Calculated properties

LC-ωPBE-D3(BJ)/SMD//B3LYP-D4 run on silicon cluster Si(SiH3)(OH)2-H: Si-H cleavage by aqueous HF with H3O⁺, 3 further explicit waters, etchant at 1 mol/L, its parts already together, associative path (remark: this method missed its lab check) finished: complexation free energy at 25 °C (reactant complex minus separated reactants) = 22.8 kJ mol⁻¹, Gibbs activation energy ΔG‡ of TS1 measured from the separate reactants (3 H transfers with formation of the Si-F bond, 25 °C) = 53.9 kJ mol⁻¹, free energy of the adduct intermediate relative to the isolated reactants at 25 °C = 12.6 kJ mol⁻¹, ΔG(TS2) vs. separated reactants (Si-H breaks, 2 H transfers, 25 °C) = 73.0 kJ mol⁻¹, free energy of the product complex with respect to the isolated reactants at 25 °C = -79.7 kJ mol⁻¹
HSE06 run on alpha-quartz silica in P3221, Al incorporated on the Si sublattice neighboring As incorporated on the Si sublattice (Al_Si–As_Si), net spin 1 μB at charge -1 and 0 μB at charge -2 (remark: one charge is never the lowest (negative U); the pair isn't bound at some charges; such energies were too low in their lab check) finished: E_em for electron capture at q = -1 (vertical, if radiative) = 0.55 eV, vertical photoionization energy for electron emission from charge state -2 = 4.03 eV, vertical optical emission energy, defect to valence band, charge -2 before capture = 3.80 eV, vertical optical ionization energy, hole to the valence band, initial charge state -1 = 7.27 eV
r²SCAN+rVV10 run on Bi_2 cluster on a 1T-PtSe2 monolayer, lowest form found, unreacted with the surface (remark: this method missed its lab check) finished: cluster binding energy per atom vs. separated adatoms on the surface (positive = bound) = 0.83 eV, energy to remove one atom from the cluster as an isolated adatom = 1.65 eV, per-atom atomisation energy of the adsorbed cluster into gas-phase atoms, leaving the clean slab = 1.45 eV
LC-ωPBE-D3(BJ)/SMD//B3LYP-D4 run on aqueous cleavage of the Si-O bond of SiH(SiH3)2-OH (a cluster model of silicon) by F⁻, 3 further explicit waters, etchant at 1 mol/L, associative path (remark: this method missed its lab check; the change with temperature is unreliable; rough, as its top isn't a saddle) finished: log10 of the Eyring rate constant per bond (s⁻¹) at 80 °C and 1 M etchant = -2.7
r²SCAN run on V_N near the Si2N2O/Si(001) interface, 4.3 Å into the amorphous Si2N2O from interface 1, at a site bonded to 3 Si (remark: one site in one model; one charge is only metastable; the same calculation in HSE06 missed its lab check) finished: ε(+1/0) − E_VBM, Si = -0.02 eV, ε(0/-1) − E_VBM, Si = 0.82 eV
r²SCAN+rVV10 run on single Ca atom on free-standing graphene with a six-atom vacancy (one ring removed) whose 6 edge atoms are each terminated by one F (remark: not checked against measurements; a trap on the path costs more to leave; leaving the opening costs more) finished: penetration barrier through the sheet from the landing site = 0.01 eV
HSE06 on r²SCAN geometries run on a-Ga-Zn-O (cation ratio Ga:Zn = 1:5), Zn atom (with a share of the trapped electrons; neighbours O at 1.92 and 1.95 Å; nearest metal Zn at 2.48 Å; 1.55 Å from the defect) at an O vacancy (charge 0; the missing O was bonded to 4 Zn; nearest metals Zn at 1.5 Å, Zn at 1.5 Å, Zn at 1.9 Å, Zn at 2.4 Å and Zn at 3.4 Å) (remark: such values missed their lab check; a learned potential made the glass) finished: ⁶⁷Zn NMR quadrupolar coupling parameter C_Q = 47.2 MHz, η_Q = 0.22
r²SCAN run on Al7BN8 in Cm, Mn incorporated on the B sublattice (Mn_B), an ordered alloy finished: local magnetic moment on the Mn atom in charge state 0, within its PAW sphere = 3.63 μ_B, local magnetic moment on the Mn atom in charge state -1, within its PAW sphere = 4.31 μ_B
LAK ΔSCF on r²SCAN geometries run on a-In-Ga-O (cation ratio In:Ga = 1:5), O atom (neighbours Ga at 1.88 Å (which has 5 O), In at 2.01 Å (4 O), In at 2.09 Å (6 O)), defect-free, quenched sample 7 (remark: not checked against measurements; a learned potential made the glass) finished: core-electron binding energy shift ΔCEBE of O 1s from the O mean in the defect-free film = 0.00 eV
HSE06 on r²SCAN geometries run on amorphous In-Ga-Zn oxide (In:Ga:Zn = 1:3:2), O atom (bonded to 2 In and 1 Ga; 3.15 Å from the defect) at interstitial H (charge -1; as a hydroxyl; nearest metals Ga at 2.4 Å, Zn at 2.4 Å, In at 2.7 Å, Ga at 3.0 Å and Ga at 3.0 Å) (remark: such values missed their lab check; a learned potential made the glass; metals trap two of the electrons, and in HSE06 such forms are almost never as stable as charge +1) finished: ¹⁷O QCC (C_Q) = 5.17 MHz
r²SCAN+rVV10 run on freestanding 2H-phase MoS2 monolayer with one Mo atom replaced by W under 4% in-plane biaxial tension finished: most stable charge state for E_F at midgap = 0.00 e
r²SCAN+rVV10//rev-vdW-DF2 run on reaction Mo(N(CH3)2)4* → Mo(N(CH3)2)3* + N(CH3)2* on Si-terminated tetragonal MoSi2(112) (remark: this method puts whole depositions too far uphill) finished: surface reaction energy ΔE, each adsorbate in its own cell = -2.62 eV
r²SCAN+rVV10//rev-vdW-DF2 run on MoH2Cp2 adsorbed on Mo(321) precovered with 10.8 NH per nm², 1.67 nm² cell (remark: the same calculation in rev-vdW-DF2 missed its lab check on clean surfaces; a pose with a barely broken bond is lower; an adsorbed state may be short-lived) finished: surface binding energy of the adsorbate, E_b (negative if bound) = -0.60 eV
DD-PBE0 on HSE06 geometries run on hexagonal lanthana, N incorporated on the O sublattice neighboring N incorporated on the O sublattice (N_O–N_O), charge +1, spin 1/2, on the O site with 6 La at a mean 2.73 Å and the O site with 4 La at a mean 2.39 Å, about Cs symmetry, nucleus: O with 4 La at 2.36 to 2.46 Å, 4.8 Å from the atom with the most spin (remark: this charge is never the stable one) finished: ¹⁷O isotropic hyperfine coupling constant = -3.19 MHz, uniaxial hyperfine constant b of the oxygen-17 nucleus (A∥ = a + 2b) = -0.84 MHz, C_Q(¹⁷O) = -0.47 MHz, local spin population from Voronoi analysis = 0.005 electrons
harmonic transition-state theory on RPBE//rev-vdW-DF2 run on reaction Mo(NH3)Cp2* → Mo(NH3)(Cp)* + (Cp)* on Mo/N-terminated β-Mo2N(001) (remark: the barrier may be far too high, as the path may not begin at the reactant's lowest pose; no saddle was found on the path) finished: log10 of the reverse rate constant in s⁻¹ at 300 °C, per site at unit coverages = 9.1
HSE06 on r²SCAN geometries run on a-Ga-Zn-O (cation ratio Ga:Zn = 5:1), Ga atom (bonded to 4 O; 3.95 Å from the defect) at interstitial H (charge +1; as a hydroxyl; nearest metals Ga at 2.4 Å, Ga at 2.4 Å, Ga at 2.5 Å, Ga at 2.9 Å and Zn at 3.1 Å) (remark: such values missed their lab check; a learned potential made the glass) finished: ⁷¹Ga quadrupolar coupling constant C_Q = -21.5 MHz